Computed values

We ran r2SCAN+rVV10 on amorphous Si87Al13 oxynitride with 43% N (remark: a learned potential made the glass) and found that its ρ is 2.721 g/cm^3, its Young's modulus (Y) is 147 GPa, its mean cationic coordination number ⟨CN⟩ is 4.00, its mean nearest-neighbour bond distance is 1.702 Å and its formation energy is -2.07 eV atom⁻¹.
We ran r2SCAN+rVV10 on amorphous Si89Ba11 oxide (remark: a learned potential made the glass) and found that its ρ is 2.683 g/cm^3, its Young's modulus (Y) is 54.6 GPa, its mean cationic coordination number ⟨CN⟩ is 4.32, its mean nearest-neighbour bond distance is 1.837 Å and its formation energy is -3.01 eV atom⁻¹.
When amorphous Hf86Si8Al6 oxide is calculated with r2SCAN with HSE06's shift (remark: a learned potential made the glass), the calculated band gap energy by the Tauc method is 5.62 eV and the index of refraction at 633 nm is 2.020.
When silicon aluminum titanium oxide glass (Al/(Si+Al+Ti) = 0.2, Ti/(Si+Al+Ti) = 0.16) is calculated with r2SCAN with HSE06's shift (remark: a learned potential made the glass), the calculated band gap energy by the Tauc method is 4.59 eV and the index of refraction at 633 nm is 1.611.
When indium germanium tin oxide glass (Ge/(In+Ge+Sn) = 0.28, Sn/(In+Ge+Sn) = 0.12) is calculated with r2SCAN+rVV10 (remark: a learned potential made the glass), the ρ is 6.223 g/cm^3, the Young's modulus (Y) is 101 GPa, the mean cationic coordination number ⟨CN⟩ is 5.43, the mean nearest-neighbour bond distance is 2.064 Å and the formation energy is -1.78 eV atom⁻¹.
When aluminum silicon barium oxide glass (Si/(Al+Si+Ba) = 0.35, Ba/(Al+Si+Ba) = 0.07) is calculated with r2SCAN (remark: a learned potential made the glass), the static dielectric constant is 7.01.
We ran r2SCAN on hafnium silicon lanthanum oxide glass (Si/(Hf+Si+La) = 0.41, La/(Hf+Si+La) = 0.09) (remark: a learned potential made the glass) and found that its static dielectric constant is 11.6.
When titanium tantalum tellurium oxide glass (Te/(Ti+Ta+Te) = 0.25, Ta/(Ti+Ta+Te) = 0.24) is calculated with r2SCAN with HSE06's shift (remark: a learned potential made the glass), the calculated band gap energy by the Tauc method is 3.86 eV and the index of refraction at 633 nm is 2.285.
When hafnium lanthanum oxide glass (La/(Hf+La) = 0.2) is calculated with r2SCAN (remark: a learned potential made the glass), the static dielectric constant is 21.2.
When In-Sn-Ga-O glass (cation ratio In:Sn:Ga = 41:34:25) is calculated with r2SCAN with HSE06's shift (remark: a learned potential made the glass), the index of refraction at 633 nm is 2.065.
We ran r2SCAN+rVV10 on HfMgON glass (28.2 at.% Hf, 8.4 at.% Mg, 60.2 at.% O and 3.2 at.% N) (remark: a learned potential made the glass) and found that its ρ is 8.503 g/cm^3, its Young's modulus (Y) is 146 GPa, its mean cationic coordination number ⟨CN⟩ is 6.00, its mean nearest-neighbour bond distance is 2.095 Å and its formation energy is -3.47 eV atom⁻¹.
When AlZrON glass (39.9 at.% Al, 3.9 at.% Zr, 33.1 at.% O and 23 at.% N) is calculated with r2SCAN+rVV10 (remark: a learned potential made the glass), the ρ is 3.417 g/cm^3, the Young's modulus (Y) is 191 GPa, the mean cationic coordination number ⟨CN⟩ is 4.38, the mean nearest-neighbour bond distance is 1.885 Å and the formation energy is -2.44 eV atom⁻¹.
When Ge–Sb–S glass (8 at.% Ge, 55 at.% Sb and 37 at.% S) is calculated with r2SCAN with HSE06's shift (remark: a learned potential made the glass; this method failed a lab check: Tauc gap, between like materials), the calculated band gap energy by the Tauc method is 0.629 eV.
When SiZrON glass (39.3 at.% Si, 3 at.% Zr, 4 at.% O and 53.7 at.% N) is calculated with r2SCAN+rVV10 (remark: a learned potential made the glass), the ρ is 3.271 g/cm^3, the Young's modulus (Y) is 242 GPa, the mean cationic coordination number ⟨CN⟩ is 4.15, the mean nearest-neighbour bond distance is 1.784 Å and the formation energy is -1.23 eV atom⁻¹.
When hafnium yttrium zirconium oxide glass (Y/(Hf+Y+Zr) = 0.31, Zr/(Hf+Y+Zr) = 0.24) is calculated with r2SCAN with HSE06's shift (remark: a learned potential made the glass), the calculated band gap energy by the Tauc method is 5.38 eV and the index of refraction at 633 nm is 2.074.
We ran r2SCAN+rVV10 on germanium zirconium zinc bismuth oxide glass (Zr/(Ge+Zr+Zn+Bi) = 0.21, Zn/(Ge+Zr+Zn+Bi) = 0.09, Bi/(Ge+Zr+Zn+Bi) = 0.06) (remark: a learned potential made the glass) and found that its ρ is 4.706 g/cm^3, its Young's modulus (Y) is 68.8 GPa, its mean cationic coordination number ⟨CN⟩ is 4.81, its mean nearest-neighbour bond distance is 1.938 Å and its formation energy is -2.11 eV atom⁻¹.
When magnesium aluminum boron oxide glass (Al/(Mg+Al+B) = 0.3, B/(Mg+Al+B) = 0.26) is calculated with r2SCAN (remark: a learned potential made the glass), the static dielectric constant is 7.91.
We ran r2SCAN with HSE06's shift on GeTeSe glass (atomic ratio Ge:Te:Se = 25:50:25) (remark: a learned potential made the glass) and found that its index of refraction at 1550 nm is 3.523.
We ran r2SCAN+rVV10 on Ge–Sb–Te–S glass (11 at.% Ge, 14 at.% Sb, 50 at.% Te and 25 at.% S) (remark: a learned potential made the glass) and found that its ρ is 4.921 g/cm^3, its Young's modulus (Y) is 19.3 GPa, its ⟨CN⟩ is 2.47, its mean nearest-neighbour bond distance is 2.619 Å and its formation energy is -0.0496 eV atom⁻¹.
When amorphous Hf85Al15 oxynitride with 13% N is calculated with r2SCAN with HSE06's shift (remark: a learned potential made the glass), the calculated band gap energy by the Tauc method is 4.15 eV and the index of refraction at 633 nm is 2.143.
We ran r2SCAN on In–Ge–Se glass (20 at.% In, 25 at.% Ge and 55 at.% Se) (remark: a learned potential made the glass) and found that its static dielectric constant is 18.6.
We ran r2SCAN on tin gallium zinc oxide glass (Ga/(Sn+Ga+Zn) = 0.19, Zn/(Sn+Ga+Zn) = 0.14) (remark: a learned potential made the glass) and found that its static dielectric constant is 14.4.
When SiMgCaON glass (25.9 at.% Si, 10.9 at.% Mg, 3.6 at.% Ca, 45.8 at.% O and 13.7 at.% N) is calculated with r2SCAN+rVV10 (remark: a learned potential made the glass), the ρ is 2.780 g/cm^3, the Young's modulus (Y) is 110 GPa, the mean cationic coordination number ⟨CN⟩ is 4.38, the mean nearest-neighbour bond distance is 1.881 Å and the formation energy is -2.55 eV atom⁻¹.
When boron silicon barium phosphorus oxide glass (Si/(B+Si+Ba+P) = 0.27, Ba/(B+Si+Ba+P) = 0.18, P/(B+Si+Ba+P) = 0.18) is calculated with r2SCAN (remark: a learned potential made the glass), the static dielectric constant is 6.14.